Computed values

Task: estimate the r2SCAN+rVV10 result for XeF₂ on the (111) face of fluorinated bixbyite In₂O₃ with 3.4 bridging F/nm² (adsorbed without dissociation, 0.56/nm²) (remark: at best metastable, as a reacted form is lower in r2SCAN+rVV10).
Answer: shortest bond from adsorbate F to surface In 2.27 angstrom and largest Xe-F bond length change upon adsorption 0.089 angstrom